Simulation summary

Compound  System  Theory  Remark  Result
amorphous InGaZnO4  O atom (bonded to 1 In and 3 Zn; 3.85 Å from the defect) at interstitial H (charge -1; as a hydroxyl; nearest metals Zn at 2.4 Å, Ga at 2.4 Å, Zn at 2.5 Å, In at 2.7 Å and In at 2.8 Å)  r2SCAN meta-GGA  such values missed their lab check; a learned potential made the glass; metals trap two of the electrons, and in HSE06 such forms are almost never as stable as charge +1  C_Q(¹⁷O) -1.42 MHz; EFG tensor asymmetry 0.82
amorphous In-Ga-Zn oxide (In:Ga:Zn = 2:1:1)  O atom (bonded to 1 Ga and 3 Zn; 3.37 Å from the defect) at an O vacancy holding two H (charge +2; as one H on metal and a hydroxyl; the missing O was bonded to 1 In, 1 Ga and 2 Zn; nearest metals In at 1.8 Å, Zn at 2.0 Å, Zn at 2.2 Å, Ga at 2.4 Å and Zn at 3.6 Å)  HSE06 on r2SCAN geometries  such values missed their lab check; a learned potential made the glass  C_Q(¹⁷O) -2.43 MHz
amorphous oxide of Ga and Zn in the atomic ratio 5:1  O atom (bonded to 2 Ga and 1 Zn; 3.78 Å from the defect) at interstitial H (charge +1; as a hydroxyl; nearest metals Ga at 2.5 Å, Ga at 2.5 Å, Zn at 2.6 Å, Zn at 2.9 Å and Ga at 3.1 Å)  r2SCAN meta-GGA  such values missed their lab check; a learned potential made the glass  C_Q(¹⁷O) 5.41 MHz; EFG tensor asymmetry 0.16
amorphous InGaZnO_x (In/Ga/Zn molar ratio 3/1/2)  O atom (bonded to 1 In, 1 Ga and 2 Zn; 3.12 Å from the defect) at an O vacancy holding two H (charge 0; as two H on metals; the missing O was bonded to 1 In, 1 Ga and 2 Zn; nearest metals Zn at 1.9 Å, Ga at 1.9 Å, Zn at 2.2 Å, In at 2.8 Å and Ga at 3.4 Å)  HSE06 on r2SCAN geometries  such values missed their lab check; a learned potential made the glass  C_Q(¹⁷O) -2.66 MHz